First-principles data

Formula & Symmetry & Functional & Result \\
\hline
YPdPt$_2$ & P4/mmm & r2SCAN & negative of the reaction energy for N$_2$ uptake 0.76 eV per molecule; first-step gravimetric N$_2$ capacity 0.7 % \\
YPd$_2$Pt & Cmcm & r2SCAN & negative of the reaction energy for N$_2$ uptake 0.76 eV per molecule; first-step gravimetric N$_2$ capacity 1.6 % \\
ErAuSb & F$\bar{4}$3m & r2SCAN+rVV10 & negative of the reaction energy for N$_2$ uptake 3.72 eV per molecule \\
NaCl-type gadolinium antimonide & - & r2SCAN & negative of the reaction energy for N$_2$ uptake 1.71 eV per molecule; first-step gravimetric N$_2$ capacity 5.0 % \\